Crystal  Symmetry  Case  Method  Remark  Result
wurtzite aluminium nitride  P63mc  nitrogen self-interstitial (N_{i}), charge +1, spin 1, about Cs symmetry  DD-PBE0 on HSE06 geometries  -  total net spin on aluminum atoms 0.14 electrons; total net spin on nitrogen atoms 1.86 electrons
corundum (aluminum(III) oxide)  -  germanium-vacancy pair (Ge_{Al}–V_{Al}), charge +1, spin 3/2, about C3 symmetry  DD-PBE0 on HSE06 geometries  a state with opposed spins is lower; the ground state is unsure  total net spin on aluminum atoms -0.04 electrons; total net spin on germanium atoms 0.00 electrons; total net spin on oxygen atoms 3.04 electrons